r2SCAN on r2SCAN+rVV10 geometries gives an F atom (bonded to Si; one of 2 alike) of intact adsorbed SiF2 on α-quartz SiO2(0001) surface at a geminal hydroxyl coverage of 9.7 nm⁻² (adsorbate coverage of 0.70 per nm²) a Q_Bader of F (ground state) of -0.87 e, a q_Bader(F) with the core hole (hole charge included) of -0.05 e, a ΔN_Bader of the adsorbate (core-hole state minus ground state, overestimates charge transfer) of 0.09 and a spread of initial-state F 1s binding-energy shifts over like sites (maximum minus minimum) of 0.30 eV.